First-principles data

LDA gives tantalum phosphide (TaP) (space group I4₁md) (+3% biaxial strain in the (100) plane, other dimensions held) a strain energy per atom of 39.22 meV per atom and an average in-plane normal stress (+ tensile, − compressive) of 13.08 GPa.
Stillinger-Weber (force field) gives CdHg₂S₂Se (space group R3m) (-1.5% biaxial strain in the (0001) plane) a strain energy per atom of 4.267 meV per atom and an average in-plane normal stress (+ tensile, − compressive) of -1.782 GPa.
GGA-PBEsol predicts that MgNa₄Se₆Si₂ (space group C2) (-2% uniaxial strain along [100]) has a strain energy per atom of 1.795 meV per atom and a uniaxial normal stress (compression negative) of -1.119 GPa.
GGA-PBEsol gives tantalum diarsenide (TaAs₂) (space group C2/m) (+1% biaxial strain in the (001) plane) a strain energy per atom of 3.368 meV per atom and an average in-plane normal stress (+ tensile, − compressive) of 3.052 GPa.
MACE-MPA-0 (machine-learned potential) gives Al₂InSb₃ (space group Imm2) (+0.75% shear strain between [010] and [100]) a strain energy per atom of 0.076 meV per atom and a tangential stress of 0.103 GPa.
PET-OMat-S (machine-learned potential) gives GeSi₃Sn₂ (space group P3m1) (-1% biaxial strain in the (0001) plane) a strain energy per atom of 1.728 meV per atom and an average in-plane normal stress (+ tensile, − compressive) of -1.101 GPa.
PET-OMat-S (machine-learned potential) predicts that MnPd₁₁ (space group Immm) (+0.8% biaxial strain in the (001) plane) (remark: not the ground state) has a strain energy per atom of 0.653 meV per atom and an average in-plane normal stress (+ tensile, − compressive) of 0.857 GPa.
PBEsol+D3(BJ) gives Ag₇Ga₂ (space group P3̄m1) (+2% uniaxial strain along [0001]) (remark: doubtful) a strain energy per atom of 2.051 meV per atom.
PET-OMat-S (machine-learned potential) predicts that Ag₄Co₃Cu (space group P2/m) (+1.5% biaxial strain in the (001) plane, other dimensions held) has a strain energy per atom of 5.161 meV per atom and an average in-plane normal stress (+ tensile, − compressive) of 3.596 GPa.
PET-MAD-S 1.6 (machine-learned potential) gives GeLiNaO₆Te (space group R3) (-2% biaxial strain in the (0001) plane) a strain energy per atom of 10.31 meV per atom and an average in-plane normal stress (+ tensile, − compressive) of -7.336 GPa.
EAM (force field) gives Pd2Cu2Ag3 (space group Cm) (+3% biaxial strain in the (010) plane) a strain energy per atom of 5.314 meV per atom and an average in-plane normal stress (+ tensile, − compressive) of 1.546 GPa.
MACE-MPA-0 (machine-learned potential) predicts that CNVW (space group P3m1) (-1.6% uniaxial strain along [1-100]) has a strain energy per atom of 2.316 meV per atom and a uniaxial normal stress (compression negative) of -4.964 GPa.